CsNa₂As (Pmmn) was studied in DFT-PBEsol, where its calculated energy gap between occupied and unoccupied states equals 0.148 eV.

The (001) surface of LiInSi2O6 (C2/c) (7.6 Å film) was studied in DFT-r2SCAN, where its ionization potential (IP) equals 6.25 eV.

Within DFT-PBEsol, the (112̄0) NaPrS₂ surface (R3̄m) (film thickness 6.1 Å) is found to have a γ_surf of 0.85 J/m^2.

the (0001) CaHfO₃ surface (R3̄) (film thickness 10.1 Å) was studied in DFT-r2SCAN, where its γ_surf equals 0.98 J/m^2.

Sc₆Sb₃AsSe₂ (C2/m) was studied in DFT-r2SCAN, where its heat of formation equals -1.46 eV atom⁻¹.

Mg2Au3Cu (Cmmm) was studied in PET-MAD-S 1.6 (machine-learned potential), where its heat of formation equals -0.43 eV atom⁻¹.

Within DFT-PBEsol, the neutral Ag self-interstitial (Agᵢ) in Au₁₂Ag₃Cu (P4/mmm) (32-atom simulation cell, with respect to the elemental phases) is found to have a ΔEf of 3.52 eV.

Cu₃InP₂O₈ (C2/m) was studied in MACE-MPA-0 (machine-learned potential), where its heat of formation equals -1.59 eV atom⁻¹.

Within DFT-r2SCAN, a Sb atom occupying a Te lattice site (Sb_{Te}) in K₂Li₂SeTe (P4mm) (site fraction 1/4) is found to have a total spin magnetic moment of the cell of 1 Bohr magnetons and a largest atomic spin magnetic moment of 0.393 Bohr magnetons.

Ti2WSi2 (P4/mbm) was studied in DFT (LDA), where its density of electronic states g(E) within roughly 0.2 eV on either side of the Fermi level equals 0.413 states/eV per atom.

The (110) surface of Ti2V2Ir (I4/mmm) (8.6 Å film) was studied in DFT-r2SCAN, where its density of electronic states g(E) within roughly 0.2 eV on either side of the Fermi level equals 0.881 states/eV per atom.

A neutral Sn vacancy (next to 6 Nb and 6 Sn) in TiNbCSn (P-6m2) (32-atom cell) was studied in DFT-PBEsol, where its density of electronic states g(E) within roughly 0.4 eV on either side of the Fermi level equals 0.498 states/eV per atom.

A neutral Ga-on-As antisite defect (Ga_{As}) in Ga₄NP₂As (P3m1) (supercell size: 32 atoms) was studied in vdW-DF3-opt2, where its density of electronic states g(E) within roughly 0.4 eV on either side of the Fermi level equals 0.072 states/eV per atom.

A Se atom occupying an O lattice site (Se_{O}) (site 1 of 4) in GaNbO₄ (C2/m) (site fraction 1/24) was studied in DFT-r2SCAN, where its ΔE_sub equals 5.14 eV.

the (100) YPd₂Ge₂ surface (I4/mmm) (film thickness 8.4 Å) was studied in DFT-HSE06, where its density of electronic states g(E) within roughly 0.2 eV on either side of the Fermi level equals 0.457 states/eV per atom.

the (001) Ir₂O₂F₃ surface (C2/c) (film thickness 10.8 Å) was studied in DFT-PBEsol, where its γ_surf equals 1.44 J/m^2.

A neutral Mn-on-In antisite defect (Mn_{In}) (site 2 of 2) in MnPt₁₂In₃ (P4/mmm) (supercell size: 32 atoms) was studied in SOGGA, where its density of electronic states g(E) within roughly 0.4 eV on either side of the Fermi level equals 0.728 states/eV per atom, its spin polarization P close to the Fermi level equals 17.87 %, its total spin magnetic moment of the cell equals 11.83 Bohr magnetons and its largest atomic spin magnetic moment equals 3.695 Bohr magnetons.

Within DFT (LDA), a S atom occupying a N lattice site (S_{N}) (site 2 of 4) in MgAl₆HfN₈ (C2/m) (site fraction 1/16) (remark: doubtful: it includes the strain energy of another functional's geometry) is found to have a ΔE_sub of 3.75 eV.

La3Ga4 (Immm) was studied in DFT-HSE06, where its cell volume per atom equals 26.5 Å³/atom.

Within HISS+SOC, the (100) Cs₂CdGeTe₄ surface (I4̄2m) (film thickness 13.5 Å) is found to have an electron affinity χ of 3.73 eV.

Within HISS, the (001) BaTiO₃ surface (C2/c) (film thickness 5.9 Å) is found to have a calculated energy band gap of 5.67 eV. Experimentally, bulk BaTiO3 (tetragonal, P4mm) has a band gap of 3.3 eV.

Within DFT-HSE06, a (001) slab of RuNiSi (thickness: approx. 10 Å, indexing: ordered cell, substitution: Ir for outermost Ni) is found to have a calculated energy band gap of 0.00 eV.

the (111) Mg₆In₂N surface (Fm3̄m) (film thickness 5.1 Å) was studied in DFT-PBEsol (remark: doubtful), where its density of electronic states g(E) within roughly 0.2 eV on either side of the Fermi level equals 0.492 states/eV per atom.

A vanadium atom occupying a Si lattice site in NiSi₂ (Fm3̄m) (6.25% V-doped) was studied in PBEsol+DMFT, where its maximum long-time d-shell magnetic moment in the paramagnetic phase equals 0.871 Bohr magnetons and its largest unscreened (instantaneous) d-shell local moment equals 2.119 Bohr magnetons.